With HSEsol, we obtain for DyWB$_4$ (Pbam, #55) a maximum site-projected spin moment of 5.009 Bohr magnetons. With DFT (r2SCAN), we obtain for an aluminum-on-gallium substitution (AlGa) (5-fold site) in SrIn$_4$Ga$_3$ (P4/mmm, #123) (site fraction 1/12) a unit-cell parameter a of 4.954 angstrom, a lattice parameter c of 8.179 angstrom, a mean dopant–nearest-neighbour distance of 2.504 angstrom and a ΔV/V (per-atom volumes) of 0.153 %. With DFT (r2SCAN), we obtain for ZrPd$_3$Ge$_2$ (Pmc2$_1$, #26) a unit-cell parameter a of 3.734 angstrom, a lattice parameter b of 7.806 angstrom and a lattice parameter c of 6.782 angstrom. With SevenNet-l3i5 (machine-learned potential), we obtain for MgAlFe$_2$Ni$_4$C$_2$ (I4/mmm, #139) a heat of formation of -0.23 eV atom⁻¹. Calculations on Y$_2$Ni$_4$GeSb$_3$ (C222, #21) with hybrid DFT (HSE06) yield a N(E) within ~0.4 eV of E$_F$ of 0.347 states/eV per atom. With WC, we obtain for TaPtAl (F-43m) an average electron effective mass of 0.13 m0. With PET-OMAD-S (machine-learned potential), we obtain for K$_4$Ag$_2$SbBi (Amm2, #38) a heat of formation of -0.34 eV atom⁻¹. Calculations on a mercury-on-zinc substitution (HgZn) in HfTiZn$_2$ (Fm$\bar{3}$m, #225) (site fraction 1/16) with DFT (r2SCAN) yield a unit-cell parameter a of 6.439 angstrom, a mean distance between the dopant and its 8 nearest neighbours of 2.853 angstrom and a ΔV/V (per-atom volumes) of 1.381 %. With MS0, we obtain for the (110) Ta$_2$VFe surface (Fm$\bar{3}$m, #225) (10.8 Å thick film) (remark: doubtful: it includes the strain energy of another functional's geometry) a specific surface energy of 2.86 J m⁻². Calculations on Sr$_2$In$_3$GaS$_8$ (P222, #16) with vdW-DF3-opt1 (remark: doubtful: it includes the strain energy of another functional's geometry) yield a heat of formation of -1.16 eV atom⁻¹. With hybrid DFT (HSE06), we obtain for the (001) surface of RbTlAu2I4 (I222) (8.7 Å film) a specific surface energy of 0.05 J m⁻². Calculations on the (100) Ba$_2$Cu$_3$O$_5$ surface (Cmmm, #65) (5.9 Å thick film) with DFT (LDA) yield a N(E) within ~0.2 eV of E$_F$ of 0.368 states/eV per atom. Calculations on the (010) Ga$_2$Al$_2$NP$_3$ surface (Cm, #8) (5.5 Å thick film) with TASK yield an electron affinity χ of 4.22 eV. With HSE03, we obtain for Te substituting for Br in Cs2PtCl2Br2 (Pmm2) (1 in 8) a computed widest band gap in the vicinity of the Fermi level of 1.212 eV, a computed energy gap between occupied and unoccupied states of 0.895 eV, a total spin magnetic moment of the cell of 1 Bohr magnetons and a maximum site-projected spin moment of 0.491 Bohr magnetons. Calculations on Mn$_2$SnPb$_3$ (Fmm2, #42) with MACE-MPA-0 (machine-learned potential) yield an arithmetic mean of the Voigt and Reuss shear moduli of 19.80 GPa, a polycrystalline Young's modulus (Hill) of 52.06 GPa, a highest zone-center phonon frequency of the computed cell of 120.6 1/cm, a ΔH$_{mix}$ relative to MnSn$_2$ (I4/mcm) and MnPb$_2$ (I4/mcm) of 16.84 meV/atom, a ν$_{VRH}$ of 0.315 and a polycrystalline longitudinal sound velocity of 2.710 km s⁻¹. With DFT (r2SCAN), we obtain for Si$_3$Ge (Fmm2, #42) a ρ$_{calc}$ of 2.981 g/cc, a mean distance to the closest neighbouring atom of 2.362 angstrom, a mean nearest-neighbour (NN) distance of silicon for a coordination number of 4 of 2.375 angstrom and a mean nearest-neighbour (NN) distance of germanium for a coordination number of 4 of 2.405 angstrom. Calculations on a sheet of MgB2F8 (C2/m) (1 layer) with r2SCAN+D3(BJ) yield a heat of formation of -3.26 eV atom⁻¹. Calculations on a neutral native oxygen interstitial ($\mathrm{O_{i}}$) in LaIrSbO$_6$ (P312, #149) (periodic cell with 27 atoms) with r2SCAN+D3(BJ) yield a N(E) within ~0.4 eV of E$_F$ of 0.180 states/eV per atom, an electron spin polarization in an energy window around E$_F$ of -69.06 %, a total spin magnetic moment of the cell of 3 Bohr magnetons and a maximum site-projected spin moment of 0.539 Bohr magnetons. Calculations on a neutral Se interstitial in Rb2Ag2ZrSe2Te2 (C2) (36-atom cell, from the pure elements) with r2SCAN+D3(BJ)-ATM (remark: doubtful: it includes the strain energy of another functional's geometry) yield a defect formation energy of 0.26 eV. With MS1, we obtain for the neutral selenium self-interstitial in monoclinic ordered CdS0.2Se0.2Te0.6 (#8) (30-atom supercell, elemental reference states) (remark: doubtful: it includes the strain energy of another functional's geometry) a defect formation energy of 0.85 eV. With DFT (PBEsol), we obtain for a neutral manganese monovacancy (VMn) (site 4 of 5) in Mn$_{14}$FeCo (P4/mmm, #123) (periodic cell with 32 atoms) (remark: doubtful) a N(E) within ~0.4 eV of E$_F$ of 1.361 states/eV per atom, an electron spin polarization in an energy window around E$_F$ of 8.21 %, a total spin magnetic moment of the cell of 1.628 Bohr magnetons and a maximum site-projected spin moment of 1.405 Bohr magnetons. Calculations on a gold-on-silver substitution (AuAg) (site 1 of 4) in Ag$_5$Al$_7$ (Pm, #6) (site fraction 1/10) with r2SCAN+rVV10+SOC yield a substitutional energy of -0.62 eV. With DFT (PBEsol), we obtain for the (010) Co$_5$Pt$_6$Cu surface (Cmmm, #65) (5.7 Å thick film) a computed electronic band gap of 0.00 eV. With mBEEF, we obtain for neutral lithium on the sulfur site (LiS) in Li$_2$SO$_4$ (Cmcm, #63) (42-atom cell, chemical potentials of the pure elements) (remark: doubtful: it includes the strain energy of another functional's geometry) a defect formation energy of 10.15 eV. Calculations on GaAl4As2Sb3 (R3m) with MACE-MPA-0+D3(BJ) (machine-learned potential) yield a heat of formation of -0.20 eV atom⁻¹. Calculations on a sheet of NiNb2S4Se2 (C2/m) (2 layers) with rVV10 yield a N(E) within ~0.2 eV of E$_F$ of 0.205 states/eV per atom. With DFT (r2SCAN), we obtain for Ta$_4$CrMo$_5$C$_4$N$_6$ (P3m1, #156) (near configuration) a unit-cell parameter a of 5.819 angstrom, a lattice parameter c of 14.18 angstrom and a d$_{min}$(Cr–Cr) of 2.637 angstrom. With hybrid DFT (HSE06), we obtain for HfZr$_2$Ti$_2$N$_5$ (I4mm, #107) a computed electronic band gap of 0.00 eV. Calculations on a neutral cadmium monovacancy (VCd) in CdZn$_5$SeTe$_5$ (P3m1, #156) (48-atom cell, chemical potentials of the pure elements) with DFT (r2SCAN) yield a defect formation energy of 3.08 eV. Calculations on Mo$_2$As$_2$P (Cm, #8) with DFT (r2SCAN) yield a N(E) within ~0.4 eV of E$_F$ of 0.391 states/eV per atom and a ΔH$_{mix}$ relative to Mo$_2$P$_3$ (C2/m) and Mo$_2$As$_3$ (C2/m) of 7.233 meV/atom. Calculations on a 2D form of NiO$_2$ (P6$_3$mc, #186) (4 layers thick) with optPBE-vdW yield an ionization energy of 8.30 eV. With hybrid DFT (HSE06), we obtain for the (11$\bar{2}$0) SrAgBi surface (R$\bar{3}$m, #166) (10.0 Å thick film) an ionization energy of 3.71 eV.